DFT results

| Compound | System | Theory | Remark | Eth (thermochemical, 0 K) [eV] |
|---|---|---|---|---|
| the gas-phase dissociative electron attachment e⁻ + AuMe3 → AuMe2⁻ + CH3 | - | CCSD(T)//ωB97X-D3(BJ) | not checked against measurements | -1.01 |
| gas-phase dissociative electron attachment e⁻ + V(vinyl)Cl3 → VCl3 + C2H3⁻ | - | r2SCAN-D4//ωB97X-D3(BJ) | not checked against measurements | 1.82 |
| RuO₂Br⁻ + Br dissociation channel of electron attachment to an isolated RuO₂Br₂ molecule | - | CCSD(T)//ωB97X-D3(BJ) | not checked against measurements; some of this molecule's thresholds have a large triples correction | -1.44 |
| dissociative electron ionisation of an isolated MoO₂Cl(OH) molecule into MoOCl(OH)⁺, atomic oxygen and 2 outgoing electrons | - | PBE0-D3(BJ)//ωB97X-D3(BJ) | not checked against measurements | 14.70 |
| dissociative electron ionisation of an isolated AsHF molecule into AsH⁺, atomic fluorine and 2 outgoing electrons | - | B2GP-PLYP-D3(BJ)//ωB97X-D3(BJ) | not checked against measurements | 13.68 |
| gas-phase dissociative ionization e⁻ + AlH(SiMe3) → Al(SiMe3)⁺ + H + 2 e⁻ | - | CCSD(T)//ωB97X-D3(BJ) | not checked against measurements | 8.93 |
| gas-phase dissociative ionization e⁻ + SnCl3(StBu) → SnCl3⁺ + StBu + 2 e⁻ | - | B2GP-PLYP-D3(BJ)//ωB97X-D3(BJ) | not checked against measurements | 11.56 |
| the gas-phase dissociative ionization e⁻ + Nb(NtBu)(NEt2) → Nb(NtBu)⁺ + NEt2 + 2 e⁻ | - | PBE0-D3(BJ)//ωB97X-D3(BJ) | not checked against measurements; a ground state's spin is unsure | 9.63 |
| gas-phase dissociative electron attachment e⁻ + Rh(acac) → Rh⁻ + acac | acac: acetylacetonato | PBE0-D3(BJ)//ωB97X-D3(BJ) | not checked against measurements; a ground state's spin is unsure; an atom's spin-orbit lowering may be too small | 2.30 |
| gas-phase DEA process e⁻ + La(SH) → La + SH⁻ | - | r2SCAN-D4//ωB97X-D3(BJ) | not checked against measurements; an atom's spin-orbit lowering may be too small | 1.57 |
| gas-phase dissociative ionization e⁻ + Hf(MeCp)(NMe2)2 → Hf(MeCp)(NMe2) + NMe2⁺ + 2 e⁻ | - | B2GP-PLYP-D3(BJ)//ωB97X-D3(BJ) | not checked against measurements; a ground state's spin is unsure; the ion is taken intact, though it has a lower isomer | 12.89 |
| the gas-phase dissociative electron attachment e⁻ + WCl5(AsH3) → WCl4(AsH3)⁻ + Cl | - | r2SCAN-D4//ωB97X-D3(BJ) | not checked against measurements | 0.83 |
| the gas-phase dissociative electron attachment e⁻ + BMe(OEt) → BMe + OEt⁻ | - | B2GP-PLYP-D3(BJ)//ωB97X-D3(BJ) | not checked against measurements | 3.15 |
| gas-phase negative ion formation via e⁻ + SiF₂(OH) → SiF(OH) + F⁻ | - | CCSD(T)//ωB97X-D3(BJ) | not checked against measurements | 1.17 |
| gas-phase ion-pair formation e⁻ + MnMe2 → MnMe⁺ + CH3⁻ + e⁻ | - | B2GP-PLYP-D3(BJ)//ωB97X-D3(BJ) | not checked against measurements | 9.33 |
| fragmentation of an isolated SiCl₂(NH₂) molecule into SiCl₂⁻ and NH₂ upon electron attachment | - | r2SCAN-D4//ωB97X-D3(BJ) | not checked against measurements | 1.54 |
| gas-phase dissociative ionization e⁻ + TiCp(NH2)2 → TiCp(NH2)⁺ + NH2 + 2 e⁻ | - | r2SCAN-D4//ωB97X-D3(BJ) | not checked against measurements | 9.81 |
| the gas-phase dissociative ionization e⁻ + BI2 → BI⁺ + I + 2 e⁻ | - | B2GP-PLYP-D3(BJ)//ωB97X-D3(BJ) | not checked against measurements | 11.29 |
| gas-phase negative ion formation via e⁻ + SeOF₃ → SeOF₂ + F⁻ | - | PBE0-D3(BJ)//ωB97X-D3(BJ) | not checked against measurements | -2.28 |
| H⁺ fragment ion production via e⁻ + CHFClBr → CFClBr + H⁺ + 2e⁻ in the gas phase | - | ωB97M-V//ωB97X-D3(BJ) | - | 17.57 |
| gas-phase dissociative ionization e⁻ + GaMe(dmae) → Ga(dmae) + CH3⁺ + 2 e⁻ | dmae: 2-dimethylaminoethoxo | PBE0-D3(BJ)//ωB97X-D3(BJ) | not checked against measurements | 11.09 |
| InFI⁻ + I dissociation channel of electron attachment to an isolated InFI₂ molecule | - | ωB97M-V//ωB97X-D3(BJ) | not checked against measurements | -0.74 |
| gas-phase dissociative ionization e⁻ + Al(OiPr)2 → Al(OiPr) + OiPr⁺ (rearranged) + 2 e⁻ | - | CCSD(T)//ωB97X-D3(BJ) | not checked against measurements | 8.50 |
| gas-phase dissociative ionization e⁻ + MoCpMe(CO) → MoCp(CO) + CH3⁺ + 2 e⁻ | - | ωB97M-V//ωB97X-D3(BJ) | not checked against measurements; a ground state's spin is unsure | 12.20 |
| the gas-phase ion-pair formation e⁻ + AlCl2(NH3) → AlCl2⁻ + NH3⁺ + e⁻ | - | r2SCAN-D4//ωB97X-D3(BJ) | not checked against measurements | 9.05 |
| the gas-phase ion-pair formation e⁻ + AlH2(OiPr) → AlH(OiPr)⁺ + H⁻ + e⁻ | - | ωB97M-V//ωB97X-D3(BJ) | not checked against measurements | 9.44 |
| Cl⁺ fragment ion production via e⁻ + TiCl₃I → TiCl₂I + Cl⁺ + 2e⁻ in the gas phase | - | r2SCAN-D4//ωB97X-D3(BJ) | not checked against measurements | 17.19 |
| gas-phase dissociative electron attachment e⁻ + GeMe2 → GeMe + CH3⁻ | - | CCSD(T)//ωB97X-D3(BJ) | not checked against measurements; a structure keeps a stray imaginary mode | 2.68 |
| the gas-phase dissociative ionization e⁻ + Fe(CO)2 → Fe(CO)⁺ + CO + 2 e⁻ | - | r2SCAN-D4//ωB97X-D3(BJ) | not checked against measurements | 8.60 |
| dissociative ionization channel e⁻ + Al(OAc) → OAc⁺ + Al + 2e⁻ (gas phase, rearranged cation) | - | r2SCAN-D4//ωB97X-D3(BJ) | not checked against measurements | 13.00 |
| SiFCl⁻ + H dissociation channel of electron attachment to an isolated SiHFCl molecule | - | r2SCAN-D4//ωB97X-D3(BJ) | not checked against measurements | 1.17 |
| gas-phase ion-pair formation e⁻ + Ti(NEtMe) → Ti⁻ + NEtMe⁺ (rearranged) + e⁻ | - | CCSD(T)//ωB97X-D3(BJ) | not checked against measurements; a ground state's spin is unsure | 8.15 |